Calculated properties

With r²SCAN, we obtain for Hf3TeSSe4 (space group Cm, monoclinic) a calculated minimum direct energy gap of 1.368 eV.
Calculations on Pb$_{2}$SnI$_{6}$ (space group P3m1) (+4.5% biaxial strain in the (0001) plane, other dimensions held) with PBE0@PBE yield a calculated minimum direct energy gap of 3.442 eV.
With DFT-LDA, we obtain for Ge$_{2}$Al$_{2}$O$_{5}$ (space group P-3m1) (remark: doubtful: the gap is so narrow that the bands may be crossed or inverted) a calculated minimum direct energy gap of 0.652 eV.
With PBE+D3, we obtain for InGaO$_{3}$ (space group Cm) (-3% uniaxial strain along [010]) a calculated minimum direct energy gap of 1.040 eV. When unstrained InGaO3 (β-Ga2O3 type, C2/m) is measured, the band gap is 3.3 eV (approximate).